Calculated properties

transition-state theory on rev-vdW-DF2//r2SCAN+rVV10 run on bare Mo(110) surface, reaction Hf(NMe2)4 → Hf(NMe2)3* + NMe2* (Hf(NMe2)4 = tetrakis(dimethylamido)hafnium) at a full inhibitor layer of acetylacetone (enol) (bound by Hacac → C5H7O2* + ½ H2; 3.3 per nm²), in-plane cell area 1.54 nm², pressure of the gas 10 Pa (remark: not checked against measurements; from a constrained structure, not a true saddle; the inhibitors move aside, over an unknown barrier; with estimated vibrations) finished: base-10 logarithm of the unimolecular rate constant from the adsorbed state in s⁻¹ at 250 °C = -38.5
transition-state theory on optB88-vdW//r2SCAN+rVV10 run on bare W(110) surface, reaction RuCpEt(CO)2 → Ru(C5H5)(CO)2* + Et* (RuCpEt(CO)2 = dicarbonyl(cyclopentadienyl)(ethyl)ruthenium), in-plane cell area 1.13 nm², pressure of the gas 10 Pa (remark: r2SCAN+rVV10 missed its lab check on sticking probabilities; with estimated vibrations) finished: base-10 logarithm of the unimolecular rate constant from the adsorbed state in s⁻¹ at 250 °C = 8.5
transition-state theory on rev-vdW-DF2//r2SCAN+rVV10 run on amorphous Si₃N₄, surface groups: 4.3 NH₂/nm² + 4.3 NH/nm², reaction [C4H7O2]* + Ru(EtCp)2 → EtCp* + [C4H7O2]Ru(EtCp) (Ru(EtCp)2 = bis(ethylcyclopentadienyl)ruthenium) at a full inhibitor layer of butanoic acid (bound by nPrCOOH + NH2* → C4H7O2* + NH3; 4.3 per nm²), in-plane cell area 1.16 nm², pressure of the gas 10 Pa (remark: not checked against measurements; from a constrained structure, not a true saddle; its edge-sharing tetrahedra may be unusually reactive; one patch of a glass that a learned potential made; the slab has a lower form; with estimated vibrations) finished: base-10 logarithm of the unimolecular rate constant from the adsorbed state in s⁻¹ at 250 °C = -66.9
transition-state theory on HSE06-D3(BJ)//r2SCAN+rVV10 run on amorphous SiO2 with 4.1 OH per nm², reaction MoF6 → MoF5* + F* at a full inhibitor layer of (dimethylamino)trimethylsilane (bound by SiMe3(NMe2) + H* → SiC3H9* + C2H7N; 2.8 per nm²), 1.45 nm² cell, gas at 10 Pa (remark: not checked against measurements; from a constrained structure, not a true saddle; includes a rearrangement of the surface; one patch of a glass that a learned potential made; the slab has a lower form; with estimated vibrations) finished: base-10 logarithm of the unimolecular rate constant from the adsorbed state in s⁻¹ at 400 °C = 2.9
transition-state theory on rev-vdW-DF2//r2SCAN+rVV10 run on a-Al₂O₃ (7.2 OH/nm²), reaction O-H* + HfCp(OMe)3 → O-Hf(OMe)3* + CpH (HfCp(OMe)3 = (cyclopentadienyl)trimethoxohafnium), in-plane cell area 1.11 nm², pressure of the gas 10 Pa (remark: this method missed its lab check on sticking probabilities; a higher saddle may lie on the way; a lower path may exist; crowded by its periodic images; one patch of a glass that a learned potential made; other bonds change too; the slab has a lower form; with estimated vibrations) finished: base-10 logarithm of the unimolecular rate constant from the adsorbed state in s⁻¹ at 250 °C = 3.2
transition-state theory on rev-vdW-DF2//r2SCAN+rVV10 run on amorphous HfO2 with 6.7 OH per nm², reaction [CH3O3S]* + HfCl4 → Cl* + [CH3O3S]HfCl3* at a full inhibitor layer of methanesulfonic acid (bound by MeSO3H + OH* → CH3SO3* + H2O; 4.2 per nm²), less one molecule per cell,, 1.19 nm² cell, gas at 10 Pa (remark: not checked against measurements; one patch of a glass that a learned potential made; other bonds change too; the reference layer relaxed to a lower form; with estimated vibrations) finished: base-10 logarithm of the unimolecular rate constant from the adsorbed state in s⁻¹ at 250 °C = 5.5
transition-state theory on optB88-vdW//r2SCAN+rVV10 run on TiN(111), with a full layer of O in the places of the next N, and H on one O in three, reaction O-H* + HfCpCl3 → O-HfCl3* + CpH (HfCpCl3 = trichloro(cyclopentadienyl)hafnium), 0.93 nm² cell, gas at 10 Pa (remark: r2SCAN+rVV10 missed its lab check on sticking probabilities; with estimated vibrations) finished: base-10 logarithm of the unimolecular rate constant from the adsorbed state in s⁻¹ at 250 °C = 4.6
transition-state theory on optB88-vdW//r2SCAN+rVV10 run on bare Cu(111) surface, reaction HfCl4 → HfCl3* + Cl* at a full inhibitor layer of ethanethiol (bound by EtSH → C2H5S* + ½ H2; 6.1 per nm²), in-plane cell area 1.48 nm², pressure of the gas 10 Pa (remark: not checked against measurements; from a constrained structure, not a true saddle; includes a rearrangement of the surface; the inhibitors move aside, over an unknown barrier; with estimated vibrations) finished: base-10 logarithm of the unimolecular rate constant from the adsorbed state in s⁻¹ at 250 °C = 4.9